rev-vdW-DF2 gives atomic fluorine on Ni-terminated delta-Ni2Si(100) (axes b < a < c) (1.05 nm² cell) (remark: the surface itself rearranges; at best metastable in rev-vdW-DF2; may be far too high, as forms that rebuild the surface were set aside) a work function at a coverage of 13.4 per nm² of 6.67 eV and a mean Bader charge per adsorbate at 13.4 per nm² of -0.82 e.
RPBE//r2SCAN+rVV10 predicts that the reaction SiMe2(nBu)(NMe2) → SiMe2(nBu)* + NMe2* (SiMe2(nBu)(NMe2) = butyl(dimethylamino)dimethylsilane) on bare W(110) (1.13 nm² cell) (remark: not checked against measurements) has a ΔE_rxn (separated reactants → adsorbed products) of 0.73 eV.